Formula; System; Method; Remark; Result
amorphous In-Ga-Zn oxide (In:Ga:Zn = 4:1:1); O atom (neighbours Ga at 1.88 Å (which has 5 O), Zn at 1.92 Å (4 O), In at 2.07 Å (5 O)), defect-free, quenched sample 5, rearranged to a lower form, 1 eV broadening, energy scale calibrated to ZnO's measured peak; LAK with a full core hole on r2SCAN geometries; "such values missed their lab check; a learned potential made the glass"; "X-ray absorption onset E_onset at the O K edge (0.25 Mb criterion) 531.61 eV; intensity-weighted mean energy of the O K-edge absorption (528–548 eV) 538.84 eV; oxygen K-edge absorption peak energy (1st of 4 peaks) 534.5 eV; O K-edge absorption peak energy (2nd of 4 peaks) 540.0 eV; energy of the 3rd of 4 absorption maxima at the oxygen K edge 543.1 eV; E_peak (O K-edge XAS, peak 4 of 4) 545.2 eV"
amorphous Si2N2O with 1.7 NH2, 3.4 OH and 3.4 NH per nm²; O atom (bonded to C, and to Si of the surface) of intact adsorbed hexafluoroacetylacetone (enol), coverage 0.85 per nm²; HSE06 ΔSCF on r2SCAN+rVV10 geometries; "its lab check passed, but had no case like this; one small patch, and a learned potential made the glass; the surface is metastable, as it has a lower form; at best metastable, as a reacted form is lower"; "O 1s binding energy (referenced to the vacuum level of the adsorbate-free surface, calibrated to one measured line) 537.24 eV; XPS chemical shift of O 1s from the substrate component 0.92 eV"